When BiSrBaF [P4/nmm, tetragonal] is calculated with GGA-PBEsol, the incompressibility is 29 GPa.
We ran mBEEF on KInS [P21/m] and found that its calculated Eg is 1.44 eV.